First-principles data

- hexagonal-diamond Ge: GFN1-xTB (tight binding) second-order elastic constant C$_{44}$ 26.69 GPa, Poisson's ratio ν$_H$ in the Hill approximation 0.320, empirical Vickers hardness estimate 4.326 GPa, polycrystalline longitudinal sound velocity 4.669 km s⁻¹, shear sound speed (polycrystalline) 2.405 km s⁻¹, θ$_D$ from the mean sound velocity 276.6 K; vs measured: Ge (Fd-3m): microindentation hardness 800 kgf/mm² (single crystal), longitudinal speed of sound 5400 m/s, or 5.4 km/s, Debye temperature 375 K (0 K, from elastic constants); Ge (cubic, Fd-3m): Poisson's ratio 0.278, transverse speed of sound 3.207 km/s (0 K)